First-principles data

With DFT-r2SCAN, we obtain for Hf substituting for Nb in LaNb2Fe9 (C2/m) (1 in 6) a density of states within about 0.4 eV of the Fermi level of 0.726 states/eV per atom, a spin polarisation near the Fermi level of -13.84 %, a net spin moment of the cell of 55.85 μB and a largest spin moment on one atom of 2.719 μB. Calculations on Sn(Al) in Al2CuRh3 (P4/mmm) (1 in every 8 substituted) with r²SCAN+SOC yield a density of states within about 0.4 eV of the Fermi level of 0.484 states/eV per atom.